Simulation summary

Within HSE06 on r2SCAN geometries, an O atom (bonded to 1 In, 1 Ga and 1 Zn; 3.48 Å from the defect) at an O vacancy holding one H (charge -1; as H on metal; the missing O was bonded to 1 In and 2 Zn; nearest metals In at 1.7 Å, Zn at 1.8 Å, Zn at 1.9 Å, Zn at 2.5 Å and Zn at 3.2 Å) in amorphous InGaZnO4 of low density (5.24 g/cm³) (remark: such values missed their lab check; a learned potential made the glass; metals trap two of the electrons, and in HSE06 such forms are almost never as stable as charge +1) is found to have a C_Q(¹⁷O) of 5.70 MHz.